r2SCAN gives a neutral N vacancy (site 2 of 3) in In5AlN3As3 (Cm) (36-atom cell) a DOS within ~0.4 eV of E<sub>F</sub> of 0.104 states/eV per atom. PBEsol predicts that a neutral Pd vacancy (site 2 of 4) in LaPd9In2 (P4/mmm) (24-atom cell) has a DOS within ~0.4 eV of E<sub>F</sub> of 0.594 states/eV per atom. r2SCAN predicts that the (11-20) surface plane of HfPo (P6<sub>3</sub>/mmc) (slab thickness = 3.7 Å) has a DOS within ~0.4 eV of E<sub>F</sub> of 1.307 states/eV per atom. HSE06 predicts that an In-on-Al substitution (InAl) (site 6 of 10) in AgAl<sub>5</sub> (P3m1) (substituted fraction x = 1/40) has a DOS within ~0.4 eV of E<sub>F</sub> of 0.329 states/eV per atom. r2SCAN gives a Si-on-Al substitution (SiAl) in SrGa<sub>2</sub>Al (Pnma) (substituted fraction x = 1/8) a DOS within ~0.4 eV of E<sub>F</sub> of 0.259 states/eV per atom. HSE06 gives an Au-on-Pd substitution (AuPd) in Ti<sub>2</sub>IrPdCu<sub>2</sub>Al<sub>2</sub> (P-4m2) (substituted fraction x = 1/4) a DOS within ~0.4 eV of E<sub>F</sub> of 0.372 states/eV per atom. HSE06 gives a Ga-on-In substitution (GaIn) (site 2 of 5) in Mg<sub>3</sub>AgIn<sub>12</sub> (P4/mmm) (dopant: Ga, 8.33%) a DOS within ~0.4 eV of E<sub>F</sub> of 0.344 states/eV per atom. r2SCAN gives tetragonal Rh4NiZnIn2 (P4/mmm) a DOS within ~0.4 eV of E<sub>F</sub> of 0.520 states/eV per atom, a spin polarisation near the Fermi level of -51.72 % and a maximum site-projected spin moment of 1.147 Bohr magnetons.